DFT results

- CaGaAl2 in Pnma: GGA-PBEsol (remark: without LO-TO splitting) ω$_{max}$(Γ) 365 1/cm
- Ba3Ni2O6 in I4/mmm: MACE-MPA-0 (machine-learned potential) (remark: without LO-TO splitting) ω$_{max}$(Γ) 414 1/cm
- NbCrPt$_{14}$ in P$\bar{1}$: MACE-MPA-0 (machine-learned potential) arithmetic mean of the Voigt and Reuss shear moduli 74.29 GPa, modulus of elasticity (Hill average) 202.7 GPa, highest zone-center phonon frequency of the computed cell 178.1 1/cm, excess enthalpy over a mechanical mixture of C2/m NbPt$_{7}$ and C2/m CrPt$_{7}$ 1.197 meV per atom, isotropic Poisson ratio (VRH) 0.364, isotropic aggregate V$_{P}$ 4.264 km/s
- HfTi4C2N3 in C2/m, neutral N-on-C antisite, 30-atom cell: r²SCAN+SOC density of states within about 0.4 eV of the Fermi energy 0.339 states/eV per atom